With DFT (r2SCAN), we obtain for LiCu$_3$UO$_8$ [P3m1, No. 156] a formation energy from the elements of -1.54 eV/atom.